Calculated properties

Task: estimate the optB88-vdW result for BaAg2SnTe4 (I222) (remark: without LO-TO splitting).
Answer: highest zone-center phonon frequency 172 cm-1

Task: estimate the DFT (PBEsol) result for AgCl6NaSr2 (R3).
Answer: lowest optical phonon at the zone centre (negative if imaginary) 50.75 cm⁻¹, mean electronic relative permittivity 2.968, long-wavelength refractive index (mean over directions) 1.723 and birefringence (extraordinary less ordinary index) -0.010

Task: estimate the PET-MAD-S 1.6 (machine-learned potential) result for RbKAu2SeS (Amm2) (+1% biaxial strain in the (001) plane).
Answer: volume 31.0 Å³/atom

Task: estimate the PBEsol+D3(BJ) result for wurtzite BeSe (P63mc) (remark: doubtful: it includes the strain energy of another functional's geometry).
Answer: energy relative to the zinc blende structure 2.76 meV/atom

Q: What does r2SCAN meta-GGA give for Au4CdNi (P4/mmm)?
A: The formation energy is -0.03 eV/atom.

Task: estimate the DFT-LDA result for Al4As2InN3 (I-4m2).
Answer: elastic constant C33 142.7 GPa, elastic constant C44 39.42 GPa, Poisson's ratio (Hill average) 0.344, Vickers hardness (empirical estimate) 6.490 GPa, longitudinal speed of sound in a polycrystal 6.229 km/s and transverse speed of sound in a polycrystal 3.038 km/s

Q: What does DFT (PBEsol) give for RuPt3Cu2Al6 (I4mm)?
A: The calculated band gap is 0.00 eV.

Task: estimate the HSE06 hybrid DFT result for Bi4Hf3Y4Zr (C2/m).
Answer: formation energy -0.62 eV/atom

Task: estimate the DFT (PBEsol) result for NbPtGe (P21/m) (remark: without LO-TO splitting).
Answer: highest zone-center phonon frequency 262 cm-1

Q: What does SCAN+rVV10 give for CdO6PbSb2 (R3)?
A: The formation energy is -1.22 eV/atom.

Q: What does DFT-LDA give for InSi2 (R-3m) (in the InGa2 lattice)?
A: The density of states within about 0.2 eV of the Fermi level is 0.474 states/eV per atom and the mean Fermi velocity is 8.336 10⁵ m/s.

Q: What does HSE12 give for CuInPtSc (F-43m) (in the ScPtPdIn lattice) (remark: without LO-TO splitting)?
A: The highest zone-center phonon frequency is 221 cm-1.

Task: estimate the rSCAN result for gamma′-Co3Ti (remark: doubtful).
Answer: net magnetic moment 0.70 μB/atom

Task: estimate the r2SCAN50 result for AlLuMgO4 (Imma) (uniaxial ε_[010] = +2%, ε⊥ = 0).
Answer: calculated smallest direct gap 8.261 eV

Q: What does HISS give for AsCd3HgP3Sb4 (Cm)?
A: The density of states within about 0.4 eV of the Fermi level is 0.324 states/eV per atom and the energy of mixing from Cd3HgSb4As4 and Cd3HgSb4P4 in the R3m structure is 2.668 meV/atom.

Task: estimate the PET-OMat-S (machine-learned potential) result for BeCdGe2As4 (I-4) (+2% uniaxial strain along [001], other dimensions held) (remark: without LO-TO splitting).
Answer: highest zone-center phonon frequency 451 cm-1

Q: What does PBEsol+DMFT give for barium hexafluoropalladate(IV) (Fm-3m)?
A: The largest lasting moment of a d shell in the paramagnet is 0.129 μB and the largest instantaneous moment of a d shell is 1.008 μB.

Q: What does DFT (PBEsol) give for CrCo4 (I4/m) (remark: doubtful)?
A: The density of states within about 0.4 eV of the Fermi level is 1.446 states/eV per atom, the spin polarisation near the Fermi level is -19.33 %, the shear modulus (Hill average) is 133.8 GPa, the Young's modulus (Hill average) is 334.9 GPa, the elastic constant C11 is 364.6 GPa and the elastic constant C12 is 125.2 GPa.

Q: What does DFT (PBEsol) give for SSc2Te (R-3m)?
A: The bulk modulus is 88 GPa.

Task: estimate the DFT (PBEsol) result for C6Si5Ti (P3m1).
Answer: formation energy -0.20 eV/atom

Q: What does DFT-LDA give for Al3AsPSb (Cm)?
A: The hole mass (harmonic mean over directions) is 0.242 m_e.

Task: estimate the DFT (PBEsol) result for Hf3N4Ta (Pmm2) (uniaxially strained by +0.75% along [100]).
Answer: phonon-limited resistivity at 300 K 18.3 μΩ cm

Task: estimate the PBEsol+D3(BJ) result for CdSnTe4Zn2 (I-4) (remark: without LO-TO splitting).
Answer: highest zone-center phonon frequency 198 cm-1

Task: estimate the DFT (PBEsol) result for Cr2Mn (Cmcm) (+1.6% equibiaxial strain in (010)) (remark: without LO-TO splitting).
Answer: highest zone-center phonon frequency 329 cm-1